First-principles data

- trigonal SrMg2N2 (0001) on a tetragonal ZrGeO4 (112) substrate: r2SCAN+rVV10 work of separation per unit area 2.32 J/m², closest atomic contact across the interface 1.86 Å, interfacial dipole -2.92 eV
- Pm-3m PbTiO3(100) on F-43m YNiSb(100): r2SCAN+rVV10 work of separation per unit area 1.60 J/m², closest atomic contact across the interface 1.83 Å, interfacial dipole -0.207 eV
- trigonal MgCl2 (0001) on a rhombohedral Al2O3 (0001) substrate: r2SCAN+rVV10 work of separation per unit area 0.300 J/m², closest atomic contact across the interface 2.78 Å, interfacial dipole -0.592 eV
- hexagonal C (0001) on a hexagonal AlN (10-10) substrate: r2SCAN+rVV10 (remark: this method failed a lab check: work of separation) work of separation per unit area 0.408 J/m²
- Pm-3m KMgF3(100) on Ibam SiS2(110), fit 2: r2SCAN+rVV10 work of separation per unit area 0.186 J/m², closest atomic contact across the interface 2.82 Å, interfacial dipole 0.0365 eV
- P-3m1 CaMg2N2(10-11) on P-3m1 SrMg2N2(10-11), fit 3: r2SCAN+rVV10 work of separation per unit area 2.19 J/m², closest atomic contact across the interface 2.12 Å, interfacial dipole 0.467 eV
- hexagonal WC (10-11) on an orthorhombic Ir2Si (001) substrate: r2SCAN+rVV10 work of separation per unit area 4.72 J/m², closest atomic contact across the interface 2.14 Å, contact potential -0.918 eV
- cubic Pt (110) on a tetragonal MgGeP2 (110) substrate: r2SCAN+rVV10 (remark: this method failed a lab check: work of separation) work of separation per unit area 3.70 J/m²
- cubic MgSe (100) on a cubic GaN (110) substrate: r2SCAN+rVV10 work of separation per unit area 0.578 J/m², closest atomic contact across the interface 2.10 Å, interfacial dipole 0.0637 eV
- hexagonal CdS (11-20) on a cubic ZnAl2S4 (100) substrate: r2SCAN+rVV10 work of separation per unit area 0.978 J/m², closest atomic contact across the interface 2.22 Å, interfacial dipole -1.15 eV
- hexagonal Ti3Al (0001) on a cubic MgO (100) substrate, fit 2: r2SCAN+rVV10 (remark: this method failed a lab check: work of separation) work of separation per unit area 1.10 J/m²
- hexagonal CdS (10-10) on a trigonal Pd3P2S8 (0001) substrate: r2SCAN+rVV10 work of separation per unit area 0.0868 J/m², closest atomic contact across the interface 2.98 Å, interfacial dipole 0.624 eV
- cubic ZnSe (110) on a cubic BaSnO3 (100) substrate, fit 3: r2SCAN+rVV10 work of separation per unit area 0.749 J/m², closest atomic contact across the interface 1.99 Å, interfacial dipole 0.838 eV
- cubic Si (100) on a rhombohedral NaInS2 (10-14) substrate: r2SCAN+rVV10 work of separation per unit area 1.14 J/m², closest atomic contact across the interface 2.16 Å, interfacial dipole 1.69 eV
- cubic Co2FeAl (111) on a cubic BAs (111)A substrate, fit 3: r2SCAN+rVV10 (remark: this method failed a lab check: work of separation) work of separation per unit area 3.82 J/m²
- cubic LiF (100) on an orthorhombic Bi2MoO6 (100) substrate, fit 2: r2SCAN+rVV10 work of separation per unit area 0.490 J/m², closest atomic contact across the interface 1.98 Å, interfacial dipole -0.771 eV
- Fm-3m YP(100) on Fm-3m MgO(100), fit 2: r2SCAN+rVV10 (remark: this method failed a lab check: work of separation) work of separation per unit area 0.735 J/m²
- rhombohedral Ga2O3 (10-11) on a tetragonal SnO2 (100) substrate: r2SCAN+rVV10 work of separation per unit area 1.39 J/m², closest atomic contact across the interface 1.92 Å, interfacial dipole 0.463 eV
- P42/mnm MoO2(100) on P42/nmc ZrO2(001), fit 2: r2SCAN+rVV10 (remark: this method failed a lab check: work of separation) work of separation per unit area 1.74 J/m²
- tetragonal BiOBr (001) on a monoclinic NdS2 (100) substrate: r2SCAN+rVV10 work of separation per unit area 0.640 J/m², closest atomic contact across the interface 3.13 Å, interfacial dipole -0.266 eV
- orthorhombic SrSnO3 (010) on a tetragonal PbTiO3 (100) substrate: r2SCAN+rVV10 work of separation per unit area 2.95 J/m², closest atomic contact across the interface 1.93 Å, interfacial dipole -2.21 eV
- cubic BaF2 (111) on an orthorhombic Ag5SbS4 (010) substrate: r2SCAN+rVV10 work of separation per unit area 0.326 J/m², closest atomic contact across the interface 2.35 Å, interfacial dipole -0.761 eV
- trigonal MgCl2 (0001) on a trigonal La2O2S (01-11) substrate, fit 3: r2SCAN+rVV10 work of separation per unit area 0.242 J/m², closest atomic contact across the interface 3.20 Å, interfacial dipole -0.111 eV
- Pm-3m KMgF3(100) on Cmcm AgCuS(010): r2SCAN+rVV10 work of separation per unit area 0.309 J/m², closest atomic contact across the interface 2.62 Å, interfacial dipole 0.377 eV
- cubic SrCl2 (110) on an orthorhombic ScAlO3 (100) substrate: r2SCAN+rVV10 work of separation per unit area 1.19 J/m², closest atomic contact across the interface 2.46 Å, interfacial dipole -0.515 eV
- tetragonal PbTiO3 (100) on a cubic SiGe (110) substrate: r2SCAN+rVV10 work of separation per unit area 1.04 J/m², closest atomic contact across the interface 1.62 Å, interfacial dipole -1.16 eV
- cubic LiBr (100) on a tetragonal BaMoO4 (001) substrate: r2SCAN+rVV10 work of separation per unit area 0.714 J/m², closest atomic contact across the interface 1.99 Å, interfacial dipole 0.733 eV
- orthorhombic CsCuO (100) on an orthorhombic GeAsSe (001) substrate: r2SCAN+rVV10 work of separation per unit area 0.450 J/m², closest atomic contact across the interface 3.12 Å, interfacial dipole -1.32 eV
- cubic La2Zr2O7 (110) on a cubic CdF2 (110) substrate: r2SCAN+rVV10 work of separation per unit area 1.27 J/m², closest atomic contact across the interface 2.19 Å, interfacial dipole -0.698 eV
- P4/mmm TiAlN2(001) [rock salt (100)] on R-3c InF3(01-12): r2SCAN+rVV10 (remark: this method failed a lab check: work of separation) work of separation per unit area 2.35 J/m²
- cubic AlAs (111)B on an InSe (0001) (P63/mmc) substrate, fit 2: r2SCAN+rVV10 work of separation per unit area 0.439 J/m², closest atomic contact across the interface 2.49 Å, interfacial dipole 0.533 eV
- cubic Pt (111) on a cubic TbHg (100) substrate, fit 4: r2SCAN+rVV10 work of separation per unit area 4.99 J/m², closest atomic contact across the interface 2.60 Å, contact potential 2.44 eV